DFT results

1. (101)-oriented α-cristobalite SiO₂ with a single-silanol surface concentration of 4.9 × 10¹⁴ cm⁻², C atom (in C9H17N2O3Zr; bonded to 2 H, N and O) of the adsorbed product of the step O-Zr(C5H5)(NMe2)2* + O3 → O-Zr(C5H5)(NMe2)(NMeCH2-OOOH)* (earlier: ZrCp(NMe2)3 binds at O-H and loses NMe2 as HNMe2), adsorbed at an areal density of 0.61/nm²: r2SCAN ΔSCF on r2SCAN+rVV10 geometries (remark: not checked against measurements; the product may have lower forms) XPS chemical shift of C 1s relative to carbon bonded to 3 H and N in gaseous cyclopentadienyl tris(dimethylamino)zirconium 1.77 eV, initial-state part of the C 1s shift (relative to C bonded to 3 H and N in gaseous ZrCp(NMe2)3) 2.68 eV, final-state (screening) part of the C 1s shift (relative to C bonded to 3 H and N in gaseous ZrCp(NMe2)3) -0.91 eV